First-principles data

Crystal	Space group	System	Theory	Remark	Result
monolayer of SnS-type Si2STe whose upper sublayer holds Si and S and whose lower sublayer holds Si and Te	-	in a form that is relaxed from a start with the two planes slid opposite ways, and the metals close together between the chalcogens, on the polar form's lattice	DFT-LDA	not checked against measurements; the gap closes away from the polar form, so it's sensitive to the k-mesh; the gap closes, so it's sensitive to the k-mesh	E − E_polar -757.17 meV per 4-atom cell
bare W(110)	-	surface W atom (bonded to 10 W, and to C of the adsorbate; level with the adsorbate-free surface's top heavy atom; one of 2 alike) beside the adsorbed product of the step Me* → CH2* + H* (earlier: Me is adsorbed alone), coverage 0.88 per nm²	r2SCAN ΔSCF on r2SCAN+rVV10 geometries	its lab check passed, but had no case like this; the product may have lower forms	W 4f7/2 binding energy (referenced to the Fermi level, calibrated to one measured line) 31.26 eV; W 4f7/2 core-level shift with respect to the substrate line -0.13 eV; initial-state contribution to the substrate-referenced tungsten 4f7/2 binding-energy shift 0.04 eV; final-state contribution to the W 4f7/2 core-level shift relative to the substrate peak -0.17 eV
amorphous In-Ga mixed oxide with a molar In-to-Ga ratio of 1:5	-	Ga atom (bonded to 4 O at 1.82 to 1.93 Å), pristine, quenched model 5	r2SCAN meta-GGA	such values missed their lab check; a learned potential made the glass	nuclear quadrupole coupling constant C_Q of ⁷¹Ga -18.7 MHz; EFG asymmetry parameter η 0.19
SiH3CH3* → SiH2CH3* + H* over Si-terminated Mo3Si(110) in the presence of 7.4 CH3 per nm²	-	supercell area of 1.35 nm²	optB88-vdW//rev-vdW-DF2	the same calculation in rev-vdW-DF2 missed its lab check on clean surfaces' barriers; the layer has a lower arrangement that the search missed; the layer rearranges into a higher form than its reference, and a lower one may exist	coverage-induced shift of the transition-state energy from its clean-surface value, both relative to the gas phase 1.03 eV
amorphous indium gallium zinc oxide with an atomic ratio of In:Ga:Zn = 5:1:6	-	O atom (bonded to 2 In and 1 Zn; 3.65 Å from the defect) at an O vacancy holding one H (charge +1; as H on metal; the missing O was bonded to 3 In and 1 Zn; nearest metals Zn at 2.0 Å, In at 2.3 Å, In at 2.4 Å, In at 2.8 Å and In at 2.8 Å)	r2SCAN meta-GGA	such values missed their lab check; a learned potential made the glass	oxygen-17 quadrupolar coupling C_Q 4.10 MHz; EFG asymmetry parameter η 0.62
gaseous ZnMe(NEt2)	-	name: (diethylamido)(methyl)zinc	binary-encounter-Bethe (BEB) theory on G0W0 levels//ωB97X-D3(BJ)	not checked against measurements	total electron-impact ionization cross section Q_ion(50 eV) 19.0 Å²; total electron-impact ionization cross section Q_ion(70 eV) 20.3 Å²; total electron-impact ionization cross section Q_ion(100 eV) 20.0 Å²; total electron-impact ionization cross section Q_ion(200 eV) 16.4 Å²; total electron-impact ionization cross section Q_ion(500 eV) 10.1 Å²; total electron-impact ionization cross section Q_ion(1000 eV) 6.27 Å²
theta-Al2O3	-	(Ga_Al + H_i) complex, charge +1, C1 symmetry, local vibrational mode: the 3rd highest of 3, a bend or wag of H across its bonds to O and O	RPBE at r2SCAN's lattice	-	harmonic frequency calculated in the 100-atom host supercell with one k-point 1394 cm-1
gas-phase formation of Hf(CH3O)2(NH2)2 and CH3OH from Hf(CH3O)3(NH2) and NH3 by protonolysis	-	-	transition-state theory with Eckart tunneling on r2SCAN-D4//ωB97X-D3(BJ)	the same calculation in ωB97M-V missed its lab check on rates	log10 rate constant (cm3 molecule-1 s-1, 100 °C, high-P limit) -19.1; log10 rate constant (cm3 molecule-1 s-1, 200 °C, high-P limit) -17.0; log10 rate constant (cm3 molecule-1 s-1, 300 °C, high-P limit) -16.2; log10 rate constant (cm3 molecule-1 s-1, 400 °C, high-P limit) -15.7
wurtzite ZnO	P63mc	S on O's site next to S on O's site, in its lowest form at each charge	HSE06 hybrid DFT	not checked against measurements	lowest principal value of the elastic dipole tensor for q = +2, E_F = E_VBM (positive = expansive) 19.7 eV; middle of the three eigenvalues of the elastic dipole P, charge state q = +2, Fermi level pinned at the VBM, P > 0 for expansion 29.0 eV; highest principal component of the elastic dipole tensor, P_max (charge state +2, Fermi level at the valence band maximum, positive for expansion of the host) 31.2 eV
the aqueous cleavage of the Ti-O bond of Ti(OH)3-OTi(OH)3 (a cluster model of TiO2) by HF2⁻	-	3 further explicit waters, etchant at 1 mol/L, a path on which the metal first binds the new group	PBE0-D3(BJ)/SMD//B3LYP-D4	this method missed its lab check; includes the metal's uptake of water; the metal may hold too few waters; forms with a further bridge, which can be much lower, were left out	relative Gibbs energy of TS1 (Ti-F formation, 25 °C, separated reactants taken as zero) 17.6 kJ mol⁻¹; ΔG‡(TS2) with respect to the separated reactants for Ti–F bond formation at 25 °C 7.0 kJ mol⁻¹; Gibbs energy ΔG of the Ti–O bond-breaking transition state TS3 at 25 °C referenced to infinitely separated reactants 4.1 kJ mol⁻¹
Ga vacancy near the interface of a SiO2 layer on a GaN(1-100) substrate	-	3.4 Å into the GaN from interface 2, at a site bonded to 4 N, Fermi level at the VBM of GaN, against α-Ga	HSE06 hybrid DFT	one site in one model; the defect moves or rebonds away from this site; not converged with the cell's size; a hybrid's energy for a metal is a doubtful reference; not checked against measurements	E_form(q = +4) 5.00 eV
the reaction Ir(C2H4)2(acac)* → Ir(C2H4)(acac)* + C2H4* on Ir(111) precovered with 6.2 CH3 per nm²	-	1.61 nm² cell, acac: acetylacetonate	harmonic transition-state theory on optB88-vdW//rev-vdW-DF2	the same calculation in rev-vdW-DF2 missed its lab check on clean surfaces' barriers; a lower path may have been missed; no saddle was found on the path; may be too fast, as any rise to the separated fragments isn't counted	log10(k_1/s⁻¹), forward step, T = 200 °C -7.1; log10(k_1/s⁻¹), forward step, T = 300 °C -3.5; log10(k_1/s⁻¹), forward step, T = 400 °C -1.0; log10 of the probability of reaction per impinging gas molecule at 300 °C, provided the layer does not block it -13.7
orthorhombic GeSe	-	As_Se defect	HSE06 hybrid DFT	may be too deep; a charge may not be stable; a less sure level; not checked against measurements	(0/+) defect level above the top of the valence band 0.00 eV; (0/+) defect level below the bottom of the conduction band 1.36 eV
amorphous In-Zn oxide (In:Zn = 1:2)	-	Zn atom (bonded to 4 O; 3.63 Å from the defect) at an O vacancy (charge +2; the missing O was bonded to 2 In and 2 Zn; nearest metals In at 2.2 Å, Zn at 2.2 Å, In at 2.3 Å, Zn at 2.8 Å and Zn at 3.4 Å)	r2SCAN meta-GGA	not checked against measurements; a learned potential made the glass; without the cell's charged background, about 0.2 eV higher per unit of positive charge; with the core hole its sign may differ	initial-state Zn 1s core-level binding energy shift relative to the Zn average in the defect-free film -0.01 eV; initial-state Zn 1s core-level binding energy shift relative to the same atom in the defect-free structure 0.16 eV
a single Cr adatom at a close-packed step of Ag(100)	-	-	transition-state theory on r2SCAN+rVV10	this method missed its lab check on barriers	step-down hop rate per path at 25 °C 23 s⁻¹; step-down hop rate per path at 100 °C 4200 s⁻¹; step-down hop rate per path at 250 °C 1.5e+06 s⁻¹; step-down hop rate per path at 400 °C 4.1e+07 s⁻¹
amorphous In-Zn oxide (In:Zn = 1:1)	-	In atom (bonded to 6 O; 2.30 Å from the defect) at an O vacancy with one H 4.2 Å away (charge +1; as H on metal; the missing O was bonded to 3 In and 1 Zn; the metals nearest to the vacant site are In at 2.0 Å, In at 2.3 Å, In at 2.5 Å, Zn at 2.6 Å and Zn at 2.6 Å)	LAK on r2SCAN geometries	such values missed their lab check, which had only other elements; a learned potential made the glass; the sign means little, as η is near 1	indium-115 quadrupolar coupling C_Q 151 MHz